Calculated properties

Calculations on tetragonal intermetallic Ba2Rh3AuSn4 (No. 115) with r2SCAN yield a states at the Fermi level of 0.62 per eV per atom.
With r2SCAN, we obtain for orthorhombic Sr3Pd2Ge3 (strontium palladium germanide) (No. 63) a states at the Fermi level of 0.70 per eV per atom.
With r2SCAN, we obtain for tetragonal intermetallic Y5Sc4In4 (No. 87) a states at the Fermi level of 0.71 per eV per atom.
Calculations on orthorhombic intermetallic ScZnAl (No. 74) with r2SCAN yield a states at the Fermi level of 0.73 per eV per atom.
With r2SCAN, we obtain for cubic N3 O1 Ti4 (No. 221) a states at the Fermi level of 0.47 per eV per atom.
With r2SCAN, we obtain for orthorhombic intermetallic SrRu3Sn6 (No. 63) a states at the Fermi level of 0.42 per eV per atom.
With r2SCAN, we obtain for Zr2Ni2Cu (P4/mbm) a states at the Fermi level of 0.68 per eV per atom.
Calculations on tetragonal intermetallic Mg6AlSn (No. 123) with r2SCAN yield a states at the Fermi level of 0.37 per eV per atom.
Calculations on monoclinic intermetallic NbV2W3 (No. 12) with r2SCAN yield a states at the Fermi level of 0.78 per eV per atom.
Calculations on cubic intermetallic Ca12MgZn6 (No. 204) with r2SCAN yield a states at the Fermi level of 0.78 per eV per atom.
With r2SCAN, we obtain for monoclinic intermetallic Sr8MgAu2 (No. 12) a states at the Fermi level of 0.86 per eV per atom.
Calculations on tetragonal Ge1 Ru5 Si2 Zr2 (No. 127) with r2SCAN yield a states at the Fermi level of 0.26 per eV per atom.
With r2SCAN, we obtain for rhombohedral intermetallic HfPt4Al3 (No. 166) a states at the Fermi level of 0.31 per eV per atom.
With r2SCAN, we obtain for hexagonal YNi3B2 (yttrium nickel boride) (No. 191) a states at the Fermi level of 0.62 per eV per atom.
Calculations on tetragonal intermetallic Ca2MgZn3Al4 (No. 115) with r2SCAN yield a states at the Fermi level of 0.37 per eV per atom.
Calculations on monoclinic B1 Gd2 Re2 Si2 (No. 12) with r2SCAN yield a states at the Fermi level of 0.49 per eV per atom.